Task: estimate the dielectric-dependent r2SCAN hybrid on r2SCAN geometries result for iron on the indium sublattice at the In-core 30° Shockley partial dislocation in InP (indium(III) phosphide) (space group F4̄3m, No. 216) (Burgers vector 1/6⟨112⟩, line along ⟨110⟩, glide plane (111), core structure: glide set, with its core atoms paired along the line, one defect per 16.7 Å of line) (remark: the same calculation in r2SCAN missed its lab check in Si; includes the potential of a charged line, which depends on the cell).
Answer: dislocation binding energy (positive = attractive), E_F at 65% of the gap above the VBM, charge +1 at the core and -1 in the bulk 0.54 eV

Task: estimate the r2SCAN result for Cu on Si's site at the Si core of the Frank partial of vacancy type in SiC (space group P63mc) (4H polytype, Burgers vector 1/4[0001], line along ⟨11-20⟩, fault plane (0001), lowest core structure found, one defect per 12.3 Å of line) (remark: this method missed its lab check in Si; the clean core has a lower form, which was corrected for).
Answer: binding energy to the dislocation (positive = attractive) at a Fermi level 0.57 eV above the VBM 3.12 eV and binding energy to the dislocation (positive = attractive) at a Fermi level 1.74 eV above the VBM 2.88 eV

Task: estimate the HSE06 on r2SCAN geometries result for interstitial Ge at the perfect screw dislocation in Si (elemental silicon) (space group Fd3̄m, No. 227) (Burgers vector 1/2⟨110⟩, line along ⟨110⟩, core structure: glide set, reconstructed with a double period, one defect per 15.4 Å of line) (remark: the same calculation in r2SCAN missed its lab check).
Answer: segregation energy from the bulk (charge state +2) to the dislocation core (charge state 0), Fermi level at mid-gap, sign chosen so that positive means attraction 2.72 eV, defect–dislocation binding energy for q = 0, positive for attraction 2.82 eV and defect–dislocation binding energy for q = -1, positive for attraction 3.17 eV

Q: What does dielectric-dependent r2SCAN hybrid on r2SCAN geometries give for Ti dopant on the Ge lattice site at the Shockley partial with 90° between its line and Burgers vector in Ge (germanium) (space group Fd3̄m, No. 227) (Burgers vector 1/6⟨112⟩, line along ⟨110⟩, glide plane (111), core structure: glide set, with the single-period reconstruction, one defect per 16.1 Å of line) (remark: the same calculation in r2SCAN missed its lab check in Si; the clean core has a lower form, which was corrected for; an electronic state is unsure)?
A: The segregation energy from the bulk (charge state -1) to the dislocation core (charge state 0), Fermi level at mid-gap, sign chosen so that positive means attraction is 1.27 eV.

Task: estimate the HSE06 on r2SCAN geometries result for germanium replacing arsenic at the gallium core of the Lomer edge dislocation in GaAs (gallium(III) arsenide) (space group F4̄3m, No. 216) (Burgers vector 1/2⟨110⟩, line along ⟨110⟩, glide plane (001), core structure: 5/7 ring, one defect per 16.0 Å of line) (remark: the same calculation in r2SCAN missed its lab check in Si; may be much too strong, as the cell's other dislocations add to the shear; includes the potential of a charged line, which depends on the cell; the crystal between the cell's cores is strongly sheared).
Answer: binding energy to the dislocation (positive = attractive) at a Fermi level 0.28 eV above the VBM 0.31 eV and binding energy to the dislocation (positive = attractive) at a Fermi level 0.69 eV above the VBM 0.31 eV

Task: estimate the dielectric-dependent r2SCAN hybrid on r2SCAN geometries result for Li on Ga's site at the threading edge (a-type) dislocation in GaN (space group P63mc) (Burgers vector 1/3⟨11-20⟩, line along [0001], glide plane (1-100), core structure: 5/7 ring, one defect per 10.4 Å of line) (remark: the same calculation in r2SCAN missed its lab check in Si).
Answer: dislocation binding energy (positive = attractive), E_F at 51% of the gap above the VBM, charge 0 at the core and -2 in the bulk 2.85 eV